w-AlN(0001) capacitor (W(110) electrodes, shorted, V = 0), 8 cation planes thick, bcc W strained to fit the film, abrupt single-domain model, polarized from bottom to top, with one N vacancy in the outermost layer at the bottom interface, one per 42 Å², neutral cell by r2SCAN+rVV10 (remark: not checked against measurements) → distance of the closest tungsten atom from the vacancy site in the optimised geometry 1.97 Å, distance of the closest nitrogen atom from the vacancy site in the optimised geometry 2.85 Å, distance of the closest aluminum atom from the vacancy site in the optimised geometry 1.71 Å